{"formula": "Pbca-phase HfO2:Sr (Sr on 3.12% of cation sites) with compensating vacancies on 1.56% and further uncompensated vacancies on 1.56% of O sites", "case": "cell and ions relaxed to zero stress, single Hf31SrO62 SQS cell", "xc": "r2SCAN+rVV10", "average Bader charge of Sr [e]": 1.60, "average Bader charge of Hf [e]": 2.69, "average Bader charge of O [e]": -1.37}